DFT results

Q: What does DFT (r2SCAN) give for a neutral Pd-on-Mg antisite defect in Mg$_2$TiPd$_9$ [#123] (48-atom cell, from the pure elements)?
A: The formation enthalpy is 1.6 eV.

Task: estimate the hybrid DFT (HSE06) result for a (001) film of TiIn (about 10 Å thick ({10-10} on the underlying hexagonal axes)).
Answer: calculated bandgap energy 0.0 eV

Task: estimate the DFT (PBEsol) result for a (010) surface slab of HgGa$_2$Se$_2$ (about 9 Å thick ({11-20} on the underlying hexagonal axes)).
Answer: conduction band minimum below the vacuum level 4.2 eV

Q: What does hybrid DFT (HSE06) give for Mg on the vanadium site (site 1 of 2) in MnV$_2$ZrO$_6$ [#146] (1 in 8) (remark: doubtful)?
A: The calculated max. energy gap near E$_F$ is 1.727 eV.

Task: estimate the hybrid DFT (HSE06) result for the (110) face of IrNi$_3$CuAl$_5$ [#99] (8.2 Å film).
Answer: DOS within ~0.2 eV of E$_F$ 0.349 states/eV per atom

Task: estimate the rMS-RPBEl result for In2TeSe [P-3m1].
Answer: calculated bandgap energy 0.5 eV

Task: estimate the hybrid DFT (HSE06) result for Au4Cu2ZrPbTe8 [Amm2].
Answer: mean atomic volume 31 Å³/atom

Task: estimate the hybrid DFT (HSE06) result for Te on the As site (site 5 of 5) in In$_5$Al$_3$P$_3$As$_5$ [#6] (1 in 10) (remark: doubtful: it includes the strain energy of another functional's geometry).
Answer: substitutional energy 1.2 eV

Q: What does DFT (PBEsol) give for Ti$_2$MoAl [#123]?
A: The Debye temperature from elastic constants is 435.3 K.

Task: estimate the DFT (r2SCAN) result for KH$_2$MnPO$_5$ [#31] (remark: not the ground state).
Answer: mean atomic volume 11 Å³/atom

Task: estimate the DFT (r2SCAN) result for O substituting for P in BaCu2P4 [Fddd] (1 in 24).
Answer: substitutional energy -1.4 eV

Task: estimate the DFT (r2SCAN) result for the (001) face of Hf$_2$NiGe$_2$ [#12] (8.5 Å film).
Answer: DOS within ~0.2 eV of E$_F$ 0.921 states/eV per atom

Task: estimate the PET-OMat-S (machine-learned potential) result for Hf on the Ti site in Ti$_2$Rh$_4$Ni$_2$B [#139] (1 in 8).
Answer: substitutional energy -0.7 eV

Q: What does vdW-DF-cx give for RhNbO4 [P2/c] (remark: doubtful: it includes the strain energy of another functional's geometry)?
A: The heat of formation is -2.0 eV/atom.

Task: estimate the DFT (PBEsol) result for S substituting for O (site 1 of 2) in YGe2TaO8 [I-4m2] (12.5% S).
Answer: threshold energy for strong absorption (10 per micrometer) 2.833 eV, reflectance at 589 nm 18.57 %, optical constant n at 589 nm 2.514, Im(ñ) at 589 nm 0.000, optical constant n at 193 nm 2.273 and Im(ñ) at 193 nm 1.108

Q: What does r²SCAN+D3(BJ) give for a neutral As vacancy (next to 2 Ga and 2 In) in In3Ga5P5As3 [Pmm2] (32-atom cell, from the pure elements)?
A: The formation enthalpy is 2.6 eV.

Q: What does rMS-RPBEl give for the (110) face of TaMn$_2$Ge [#225] (10.4 Å film) (remark: doubtful: it includes the strain energy of another functional's geometry)?
A: The surface energy γ is 1.6 J/m^2.

Task: estimate the DFT (r2SCAN) result for the (001) face of YCrO$_3$ (yttrium chromite) [#62] (10.4 Å film) (remark: not the ground state).
Answer: valence band maximum below the vacuum level 4.6 eV

Task: estimate the r²SCAN+SOC result for Hg on the Ga site in SrPtGa [#194] (1 in 8).
Answer: substitutional energy 0.5 eV

Task: estimate the rev-vdW-DF2 result for Cu substituting for Zn (site 2 of 3) in Ba2Au3Zn4Sn [C222] (1 in 12).
Answer: DOS within ~0.4 eV of E$_F$ 0.491 states/eV per atom

Task: estimate the SevenNet-0 (machine-learned potential) result for Fe$_4$CoAl$_2$ [#166].
Answer: single-crystal elastic constant C44 51.65 GPa, ν$_{VRH}$ 0.314, speed of sound (longitudinal, polycrystalline) 5.810 km s⁻¹, shear sound speed (polycrystalline) 3.024 km s⁻¹ and Debye temperature from elastic constants 443.9 K

Task: estimate the rVV10 result for Na on the In site in Bi2Te3-type indium(III) telluride [#166] (1 in 14).
Answer: substitutional energy -0.1 eV

Q: What does LAK give for Pb substituting for Mo in MoIr3 [P63/mmc] (1 in 6)?
A: The DOS within ~0.4 eV of E$_F$ is 0.516 states/eV per atom.

Q: What does DFT (r2SCAN) give for Y2C3N6 [C2/m]?
A: The VRH shear modulus G is 46.42 GPa, the E$_{Hill}$ is 122.0 GPa and the ν$_{VRH}$ is 0.314.